Calculated properties

Crystal & Symmetry & Case & Theory & Remark & Result \\
\hline
trigonal silicon dioxide (SiO2) & P3121, No. 152 & (01-11)-oriented surface, α-quartz slab 16.7 Å thick, stepped termination in a 7.31 Å × 9.83 Å cell with γ = 110°, on one of its two faces, Si 1.26 Å beneath the outermost atom & r²SCAN & the slab may have begun to change phase, so it may depend on the thickness; the clean faces are a reconstruction, which may need heat to form; may depend on the slab's thickness; the indices depend on the axes' setting, which may be turned 180° about c from the usual one & q_Bader 3.23 e; shortest Si-O interatomic distance 1.611 Å \\
a-InGaO (In:Ga = 1:5) & - & In atom (bonded to 6 O; 3.70 Å from the defect) at an O vacancy with one H 3.2 Å away (charge -1; as H on metal; the missing O was bonded to 3 Ga; the metals nearest to the vacant site are Ga at 1.6 Å, In at 1.8 Å, Ga at 2.1 Å, Ga at 3.1 Å and Ga at 3.4 Å) & r²SCAN & such values missed their lab check, which had only other elements; a learned potential made the glass; metals trap two of the electrons, and in HSE06 such forms are almost never as stable as charge +1; the sign means little, as η is near 1 & indium-115 quadrupolar coupling C_Q 221 MHz; quadrupole asymmetry parameter η 0.93 \\
InAlP2:Si (space group P-4m2) with Si substituting 6.25% of P, [Si_P] = 1.4×10²¹ cm⁻³ & - & ordered alloy, neutral dopants in a periodic supercell, undoped r2SCAN lattice parameters, without SOC & TASK on r²SCAN geometries & the same calculation in HSE06 missed its lab check; the band edge that is followed isn't the host's outermost in this method & calculated doping-induced change in the separation of the host-like conduction and valence band edges -0.270 eV \\
4H-carborundum & - & defect pair of a substitutional As impurity at the Si site and a substitutional Sc impurity at the Si site (As_Si–Sc_Si), 4H polytype, charge +1, spin 1/2, on the hexagonal site of Si and the quasi-cubic site of Si, about Cs symmetry, nucleus: Sc with 5 C at 2.09 to 2.89 Å, part of the defect, 2.16 Å from the atom with the most spin & HSE06 & transition-metal guests' couplings missed their lab check & A(⁴⁵Sc) principal value of smallest magnitude 32.0 MHz; eigenvalue of the hyperfine matrix A(⁴⁵Sc) with the middle absolute value 35.8 MHz; eigenvalue of the hyperfine matrix A(⁴⁵Sc) with the largest absolute value 130 MHz; ⁴⁵Sc contact hyperfine coupling due to core spin polarization -14.7 MHz \\
dimerized Ge(100) (2×1) fully covered by SH/H pairs, one per dimer, with the SH groups in line along one side of the row & - & F atom (in F5W; bonded to W; F-W 1.89 Å) of the adsorbed product of the step S-H* + WF6 → S-WF5* + HF, θ = 0.78 nm⁻² & PBEsol ΔSCF on r²SCAN+rVV10 geometries & its lab check passed, but had no case like this; the product may have lower forms; less sure, as electrons probably drifted into a level that the hole pulls down & F 1s BE (vs. E_vac of the adsorbate-free surface, one-point calibration to experiment) 689.41 eV \\
a-InZnO (In:Zn = 2:1) & - & In atom (bonded to 5 O; 2.19 Å from the defect) at an O vacancy (charge +2; the missing O was bonded to 2 In and 2 Zn; nearest metals Zn at 2.0 Å, In at 2.2 Å, Zn at 2.3 Å, In at 2.4 Å and In at 3.6 Å) & HSE06 on r²SCAN geometries & such values missed their lab check, which had only other elements; a learned potential made the glass; includes a lasting rearrangement of the glass & indium-115 quadrupolar coupling C_Q 162 MHz \\
a-InGaO (In:Ga = 2:1) & - & Ga atom (bonded to 5 O; 3.97 Å from the defect) at interstitial H (charge +1; as a hydroxyl; nearest metals In at 2.3 Å, In at 2.5 Å, In at 2.8 Å, In at 2.8 Å and In at 2.8 Å) & r²SCAN & such values missed their lab check; a learned potential made the glass & gallium-71 quadrupolar coupling C_Q -15.8 MHz; quadrupole asymmetry parameter η 0.39 \\
reaction ZrHCl3* + H* → ZrCl3* + H2* on Al-terminated D023-ZrAl3(110) & - & - & harmonic transition-state theory on r²SCAN+rVV10//rev-vdW-DF2 & the same calculation in rev-vdW-DF2 missed its lab check on barriers; a stray imaginary mode, so a lower structure may lie near; no saddle was found on the path & log10 k_fwd (s⁻¹ per site, unit coverages) at 200 °C 3.9; log10 k_fwd (s⁻¹ per site, unit coverages) at 300 °C 6.4; log10 k_fwd (s⁻¹ per site, unit coverages) at 400 °C 8.2 \\
Rh(100) with subsurface interstitial B & - & areal boron concentration 1.7 nm⁻², lowest-energy configuration with the atom in the first 2.15 Å below the surface & BEEF-vdW on rescaled rev-vdW-DF2 geometries & the same calculation in rev-vdW-DF2 missed its lab check on pure metals & absorption energy of B relative to BH3(g) − 3/2 H2(g) (negative = exothermic) -1.22 eV; energy with respect to surface-adsorbed B 0.82 eV \\
Ru(chd)(CO)3 adsorbed on Ru(10-15) precovered with 5.9 CO per nm² & - & 1.69 nm² cell, chd: 1,3-cyclohexadiene & RPBE//rev-vdW-DF2 & the same calculation in rev-vdW-DF2 missed its lab check on clean surfaces & E_ads (negative if bound) -0.51 eV \\
(2×2) phase of fcc-site O on Ir(111) at 1/4 ML coverage & - & N atom (bonded to O and Co, and to Ir of the surface) of intact adsorbed Co(CO)3(NO), θ = 0.98 nm⁻² & r²SCAN+rVV10 & partly dissociated, with a bond stretched by over 18%; at best metastable, as a reacted form is lower & d_N-O 1.18 Å; d_N-Co 1.95 Å; N–Ir(surf) bond length 1.94 Å; vertical offset Δz from the highest non-H atom of the pre-adsorption surface 0.8 Å \\
non-crystalline GeSe & - & reaction Ge-Ge + HCl → Ge-Cl + H-Ge of one molecule with one Ge-Ge bond, at one representative 2.47 Å bond, attacked Ge coordinated to 2 Se and 2 Ge, leaving Ge coordinated to 2 Se and 2 Ge at 91°, 102° and 151° to that bond & transition-state theory on r²SCAN+rVV10 & not checked against measurements; a learned potential made the glass; the highest of 2 saddles; a higher saddle may lie on the way; no tunnelling or back reaction & log10 of the frequency factor in s⁻¹ at 900 °C, zero-point term included 12.6 \\
rhombohedral LaAlO3 & R-3c & N on O's site next to a vacancy of O, in its lowest form at each charge & HSE06 & not checked against measurements & acceptor level (0/-) above E_v 4.10 eV \\
La/Ta co-substituted Pca2₁ HfO2 (La on 6.25% of cation sites, Ta on 6.25% of cation sites) & - & (001) epitaxial film, biaxial strain of +2%, alloy modelled by one Hf28La2Ta2O64 SQS, spatially uniform switching by oxygen transit through the metal planes, via Pbcm & r²SCAN+rVV10 & - & transition-state volume per cation 33.62 Å^3; calculated band-gap energy (at the transition state) 3.92 eV \\
wurtzite AlN & P63mc & Au on Al's site, charge +1, spin 3/2, about C3v symmetry, nucleus: Al with 4 N at 1.87 to 1.89 Å, 3.17 Å from the atom with the most spin, mean of 6 alike & HSE06 & the isotropic part lacks core polarization & isotropic hyperfine parameter a for ²⁷Al -3.72 MHz; ²⁷Al dipolar hyperfine coupling b (A_∥ = a_iso + 2b) 0.44 MHz \\
a-GaZnO (Ga:Zn = 1:2) & - & O atom (of those within 4 Å) whose 1s level changes most at an O vacancy (charge 0) & r²SCAN with a full core hole & such values missed their lab check; a learned potential made the glass; some sites include a lasting rearrangement of the glass & mean E_onset at the O K edge (5 sites bonded to 1 Ga + 3 Zn, threshold 0.25 Mb, broadening 1 eV, calibrated to expt. ZnO peak) 531.80 eV; O K-edge XAS onset energy averaged over the 8 sites coordinated by 4 Zn (at a cross section of 0.25 Mb, broadened by 1 eV, aligned to the experimental ZnO peak) 531.86 eV; spectral center of mass of the oxygen K-edge XAS within 528–548 eV, after 1 eV broadening and alignment to the measured ZnO peak, mean over 28 sites 538.66 eV; O K-edge XANES centroid energy (min. of 28 sites, range 528–548 eV, broadening 1 eV, calibrated to the expt. ZnO peak) 538.28 eV; max E_centroid across 28 sites for O K-edge XAS (528–548 eV, 1 eV broadening, calibrated on the measured ZnO peak) 539.09 eV; 1-sigma spread of the intensity-weighted mean energy of the O K-edge absorption over 28 sites 0.19 eV \\